{"compound": "Ga2V3NbC2", "space_group": "P3m1", "method": "r2SCAN", "unscreened free-carrier plasma energy ħω_p [eV]": 3.84, "lowest bare plasma energy over all polarisations [eV]": 2.41, "position of the lowest plasmon resonance [eV]": 18.59, "αs (opaque sample) [%]": 47, "VLT (10 nm film) [%]": 21, "hyperbolic bandwidth [eV]": 0.00}